compound, system, functional, remark, ΔE_rxn for the ligand-uptake step [eV]
fluorine-terminated m-HfO2(-111) with a F surface density of 18.3 nm⁻², "reaction Hf(hfac)2* + F* + Hhfac(g) → Hf(hfac)3* + HF(g) at a top Hf atom (originally bonded to already come out onto the surface, 6.3 Å from its site, and has 6 F), in a rebuilt form of the surface, 1.31 nm² cell", r2SCAN+rVV10, "not checked against measurements; crowded by its periodic images; the surface has many rebuilt forms, and lower ones may exist; the surface is metastable, as it has a lower form", 0.37
"fluorinated bixbyite In2O3(111), with 3.4 F per nm²", "reaction InCl2* + F* + HCl(g) → InCl3* + HF(g) at a top In atom (originally bonded to 3 O and 3 F), 1.78 nm² cell", r2SCAN+rVV10, not checked against measurements; a state may be metastable, -0.28
bare α-Al2O3(0001), "reaction Al* + iPrOH(g) → Al(OiPr)* + H* (on O) at a top Al atom (originally bonded to 3 O), 1.37 nm² cell", ωB97M-V//r2SCAN+rVV10, not checked against measurements, -1.87
(10-14) surface of MnCl2, "reaction Mn(hfac)* + Cl* + Hhfac(g) → Mn(hfac)2* + HCl(g) at a top Mn atom (originally bonded to 5 Cl), 1.58 nm² cell", RPBE//r2SCAN+rVV10, not checked against measurements, 0.77
(100) surface of HfF4 with one extra HfF4 unit, "reaction Hf(NH3)* + NH3(g) → Hf(NH3)2* at the added Hf atom (originally bonded to 6 F), 1.52 nm² cell", ωB97M-V//r2SCAN+rVV10, not checked against measurements, -1.63
"amorphous-phase SiO2, θ(F) = 4.1 nm⁻²", "reaction Si* + F* + Ga(NMe2)3(g) → Si(NMe2)* + GaF(NMe2)2(g) at a top Si atom (originally bonded to 3 O and 1 F), 1.45 nm² cell", rev-vdW-DF2//r2SCAN+rVV10, not checked against measurements; a state may be metastable; one patch of a glass that a learned potential made, -0.02
(100) surface of HfF4 with one extra HfF4 unit, "reaction Hf* + F* + SiCl4(g) → HfCl* + SiFCl3(g) at the added Hf atom (originally bonded to 6 F), 1.52 nm² cell", ωB97M-V//r2SCAN+rVV10, not checked against measurements, -0.28
fluorinated β-Ga2O3(010) with 11.6 F/nm², "reaction Ga(NH3)* + NH3(g) → Ga(NH3)2* at a top Ga atom (originally bonded to 3 F and 2 O), 1.37 nm² cell", HSE06-D3(BJ)//r2SCAN+rVV10, "not checked against measurements; a state may be metastable; the surface is metastable, as it has a lower form", -0.33
α-AlF3(01-12) at its fivefold site, "reaction Al(NMe2)2* + F* + HNMe2(g) → Al(NMe2)3* + HF(g) at a top Al atom (originally bonded to 5 F), 1.92 nm² cell", rev-vdW-DF2//r2SCAN+rVV10, not checked against measurements; a state may be metastable, 1.34
"GaN(0001), with three F for every four top Ga atoms", "reaction GaCl2* + F* + SiCl4(g) → GaCl3* + SiFCl3(g) at a top Ga atom (originally bonded to 3 N and 3 F), 1.40 nm² cell", ωB97M-V//r2SCAN+rVV10, not checked against measurements; a state may be metastable; the polar slab has an unscreened field, -0.88
bare bixbyite Y2O3(111), "reaction Y(HCOO)2* + HCOOH(g) → Y(HCOO)3* + H* (on O) at a top Y atom (originally bonded to 5 O), 1.94 nm² cell", HSE06-D3(BJ)//r2SCAN+rVV10, not checked against measurements; a state may be metastable, -1.70
InF3(01-12), "reaction In(C2H5)2* + F* + Zn(C2H5)2(g) → In(C2H5)3* + ZnF(C2H5)(g) at a top In atom (originally bonded to 6 F), 1.17 nm² cell", HSE06-D3(BJ)//r2SCAN+rVV10, not checked against measurements; a ligand is more a radical than an anion; a state may be metastable; electrons also move or pair; its electronic state is in doubt, 2.29
non-crystalline AlOF, "reaction AlI* + F* + HI(g) → AlI2* + HF(g) at a top Al atom (originally bonded to 4 F and 2 O), in a rebuilt form of the surface, 1.39 nm² cell", HSE06-D3(BJ)//r2SCAN+rVV10, not checked against measurements; a state may be metastable; one site of one small amorphous model, 0.45
"fluorinated (10-10)-oriented wurtzite ZnO, fluorine areal density 11.9×10¹⁴ cm⁻²", "reaction Zn(CO)* + CO(g) → Zn(CO)2* at a top Zn atom (originally bonded to 4 F and 1 O), 1.34 nm² cell", HSE06-D3(BJ)//r2SCAN+rVV10, "not checked against measurements; a state may be metastable; the surface is metastable, as it has a lower form", -0.34
amorphous ZrF4, "reaction ZrCl2* + F* + HCl(g) → ZrCl3* + HF(g) at a top Zr atom (originally bonded to 6 F), 1.39 nm² cell", HSE06-D3(BJ)//r2SCAN+rVV10, not checked against measurements; a state may be metastable; one site of one small amorphous model, 0.66
fluorine-terminated m-ZrO2(-111) with a F surface density of 18.0 nm⁻², "reaction Zr* + F* + HNMe2(g) → Zr(NMe2)* + HF(g) at a top Zr atom (originally bonded to already come out onto the surface, 6.4 Å from its site, and has 6 F), in a rebuilt form of the surface, 1.33 nm² cell", HSE06-D3(BJ)//r2SCAN+rVV10, "not checked against measurements; includes a rearrangement of the surface; the surface has many rebuilt forms, and lower ones may exist; the surface is metastable, as it has a lower form", 0.72
(111) surface of SrF2, "reaction Sr(CH3)* + F* + CH4(g) → Sr(CH3)2* + HF(g) at a top Sr atom (originally bonded to 7 F), 1.29 nm² cell", rev-vdW-DF2//r2SCAN+rVV10, not checked against measurements, 3.16
clean rutile SnO2(110) surface, "reaction Sn* + CF3COOH(g) → Sn(CF3COO)* + H* (on O) at a top Sn atom (originally bonded to 5 O), 1.29 nm² cell", r2SCAN+rVV10, not checked against measurements; sensitive to the slab's thickness, -3.15
chlorinated monoclinic HfO2(-111) surface at a Cl coverage of 9.2 nm⁻², "reaction HfI2* + Cl* + HI(g) → HfI3* + HCl(g) at a top Hf atom (originally bonded to 4 O and 3 Cl), 1.31 nm² cell", r2SCAN+rVV10, not checked against measurements; includes the strain of a crowded layer; may include a rearrangement of the surface, 0.12
(0001) surface of LaF3, "reaction La* + CO(g) → La(CO)* at a top La atom (originally bonded to 9 F), 1.33 nm² cell", rev-vdW-DF2//r2SCAN+rVV10, not checked against measurements, -0.31
"ScF3(100), fivefold site", "reaction ScBr2* + F* + HBr(g) → ScBr3* + HF(g) at a top Sc atom (originally bonded to 5 F), 1.62 nm² cell", r2SCAN+rVV10, not checked against measurements; a state may be metastable, 0.58
(10-14) surface of NiCl2, "reaction Ni* + THF(g) → Ni(THF)* at a top Ni atom (originally bonded to 5 Cl), 1.44 nm² cell", HSE06-D3(BJ)//r2SCAN+rVV10, not checked against measurements, -1.00
"GaF3(01-12), fivefold site", "reaction GaI2* + F* + HI(g) → GaI3* + HF(g) at a top Ga atom (originally bonded to 5 F), 2.01 nm² cell", rev-vdW-DF2//r2SCAN+rVV10, not checked against measurements; a state may be metastable, 0.38
fluorinated anatase TiO2(101) at 10.3 F/nm², "reaction Ti(acac)2* + F* + Hacac(g) → Ti(acac)3* + HF(g) at a top Ti atom (originally bonded to 4 O and 2 F), 1.16 nm² cell", HSE06-D3(BJ)//r2SCAN+rVV10, not checked against measurements; a state may be metastable; crowded by its periodic images, 0.72